Computed values

Q: What does MACE-MPA-0 (machine-learned potential) give for MoAu<sub>5</sub> (P-62m) (+1% equibiaxial strain in (0001))?
A: The energy relative to the unstrained cell is 1.935 meV/atom and the mean in-plane stress, positive in tension is 1.706 GPa.

Task: estimate the MACE-MPA-0 (machine-learned potential) result for W<sub>4</sub>Ru<sub>2</sub>CoCu (Amm2) (uniaxial strain ε = +1% along [001]).
Answer: energy relative to the unstrained cell 1.119 meV/atom and uniaxial stress, positive in tension 2.491 GPa

Task: estimate the PET-OMat-S+D3(BJ) (machine-learned potential) result for MgCdZn<sub>4</sub>Se<sub>6</sub> (P3m1) (uniaxial strain ε = -1.5% along [1-100]).
Answer: energy relative to the unstrained cell 1.034 meV/atom and uniaxial stress, positive in tension -0.906 GPa

Task: estimate the MACE-MPA-0 (machine-learned potential) result for WPd<sub>6</sub>Ga (P4/mmm) (+1% equibiaxial strain in (100)).
Answer: energy relative to the unstrained cell 2.216 meV/atom and mean in-plane stress, positive in tension 2.277 GPa